Simulation summary

Within r²SCAN, Co3SeS [R3] is found to have a shear modulus G of 40 GPa and a Young's modulus of 102 GPa.

CsSr5N10 [P4/mmm] was studied in r2SCAN+rVV10, where its mean atomic volume equals 17.7 Å³/atom.

When LaNi5 (P6/mmm) is measured, the formation enthalpy is -159 kJ/mol (298 K, aluminium solution calorimetry). CaCu5-type lanthanum pentanickel was studied in r²SCAN, where its formation energy equals -0.23 eV per atom.

InGaAl2Sb4 [I-42m] was studied in DD-RSH-CAM with spin-orbit coupling, where its calculated DD-RSH-CAM E_g(min. direct) − E_g(fundamental) equals 0.24 eV.